{"formula": "Ag₂AsS₄Tl(010) slab", "sg": "I222, orthorhombic", "case": "10.2 Å film", "xc": "SCAN+rVV10", "electron affinity χ [eV]": 4.23}
{"formula": "LaPSZn(112̄0) slab", "sg": "R3̄m, rhombohedral", "case": "4.3 Å film", "xc": "HISS", "electron affinity χ [eV]": 2.55}
{"formula": "MgTe₂Zn(010) slab", "sg": "Pna2₁, orthorhombic", "case": "13.3 Å film", "xc": "r2SCAN", "electron affinity χ [eV]": 3.02}
{"formula": "I₆In₂Zr", "sg": "R3̄, rhombohedral", "case": "nanosheet, 1 layer", "xc": "rVV10", "electron affinity χ [eV]": 4.30}